Computed values

We ran DFT-PBEsol on a neutral Ga-on-La antisite in LaRh2CoGa4 [R-3m] (32-atom cell) and found that its density of states within about 0.4 eV of the Fermi level is 0.540 states/eV per atom. We ran DFT (LDA) on C$_{\mathrm{i}}^{×}$ in hexagonal Ni$_{3}$C (nickel carbide) [P6$_{3}$22] (periodic cell with 24 atoms) and found that its density of states within about 0.4 eV of the Fermi level is 0.542 states/eV per atom. We ran mBEEF on a (10$\bar{1}$0) thin film of Zn$_{3}$RhCa$_{2}$ (slab thickness of about 9 Å, indexed in the ordered cell, Ca atoms nearest the surface replaced with Ba) and found that its density of states within about 0.2 eV of the Fermi level is 0.571 states/eV per atom. When orthorhombic CoPS (cobalt phosphosulfide) [Pmn2$_{1}$] is calculated with DFT-r2SCAN, the volume is 13 Å³/atom. When the (010) face of monoclinic ordered Cs$_{0.4}$Li$_{0.6}$I [C2/m] (4.7 Å thick film) is calculated with DFT-r2SCAN, the surface energy is 0.1 J/m2. When Ge$_{\mathrm{Ga}}$ in trigonal Al$_{2}$GaP$_{3}$ [P31m] (1 of 6 replaced) is calculated with DFT-r2SCAN, the lattice constant a is 6.699 Å, the lattice constant c is 6.341 Å, the mean distance from the doped site to its 4 nearest neighbours is 2.409 Å and the change in volume per atom is 0.292 %. We ran r2SCAN+rVV10 on the (001) surface of cotunnite-type MnF2 [Pnma] (3.4 Å film) (remark: not the ground state) and found that its magnetic moment is 1.7 μB/atom. We ran DFT-HSE06 on triclinic TiZrMg$_{4}$O$_{8}$ [P$\bar{1}$] and found that its calculated band gap is 4.7 eV. When the (11$\bar{2}$0) face of rhombohedral GaIn$_{3}$AsSb$_{3}$ [R3m] (11.2 Å thick film) is calculated with DFT-HSE06, the electron affinity is 3.9 eV. When the (110) face of chalcopyrite lithium aluminum telluride (20.2 Å thick film) is calculated with DFT-PBEsol, the electron affinity is 3.6 eV. We ran EV93 on a neutral Li interstitial in cubic perovskite TlMnCl3 [Pm-3m] (30-atom cell) (remark: doubtful: the moment doesn't fit the electron count, so bands are partly filled on this k-mesh) and found that its net spin moment of the cell is 0.848 μB and its largest spin moment on one atom is 4.399 μB. When a sheet of Sn2Ge2S3Se5 [Pm] (3 layers) is calculated with HSE06+D3, the mean distance to the nearest neighbour is 2.498 Å, the height between the outermost atoms is 15.54 Å and the mean spacing of the layers is 6.238 Å.